Compound	Case	Theory	Remark	Result
SiHI2–H bond-breaking step SiH2I2* → SiHI2* + H* on Si-terminated t-WSi2(112) with 9.6 CO nm⁻² preadsorbed	slab area 1.24 × 10⁻¹⁴ cm² per cell	harmonic transition-state theory on r2SCAN+rVV10//rev-vdW-DF2	the same calculation in rev-vdW-DF2 missed its lab check on clean surfaces' barriers; the layer has a lower arrangement that the search missed; the surface itself rearranges; counts from the reactant's rearranged layer; the search may have missed a lower arrangement of the layer; may include a further rebuilding of the surface; the layer is metastable; only an estimate, as no saddle converged	log10 of the reactive sticking coefficient at 300 °C, neglecting site blocking by the layer -18.6
atomic Cl adsorbed on Si-terminated Mo3Si(110) precovered with 14.8 Si per nm²	slab area 1.35 × 10⁻¹⁴ cm² per cell	RPBE//rev-vdW-DF2	the same calculation in rev-vdW-DF2 missed its lab check on clean surfaces; the surface itself rearranges; the layer rearranges into a higher form than its reference, and a lower one may exist; the layer has a lower arrangement that the search missed	binding energy to the surface (negative if bound) -3.03 eV; change in adsorption energy relative to the clean surface (positive = weaker binding) -0.16 eV